Simulation summary

| formula | symmetry | system | theory | remark | result |
|---|---|---|---|---|---|
| Hf2Ti2CN3 | P-3m1 | using the Hf2Zr2CN3 cell parameters | OFR2 | - | mean density of states in a window of roughly ±0.2 eV centred on E_F 0.344 states/eV per atom |
| BaVNiP2 | I-4m2 | - | r²SCAN | - | mean density of states in a window of roughly ±0.2 eV centred on E_F 0.339 states/eV per atom; spin polarization ratio near the Fermi energy 54.12 %; maximum site-projected spin moment 1.267 Bohr magnetons |
| Sc2Ni2Ga | Immm | using the Sc2Ni2Si cell parameters | optB88-vdW | doubtful: the average over energy may be far from the value at the Fermi level itself, and can even change the other way | mean density of states in a window of roughly ±0.2 eV centred on E_F 0.858 states/eV per atom |
| InCu2Bi | Pm | external pressure of 8 GPa | HSE | - | mean density of states in a window of roughly ±0.2 eV centred on E_F 0.290 states/eV per atom; Fermi velocity averaged over the Fermi surface 11.50 10⁵ m/s |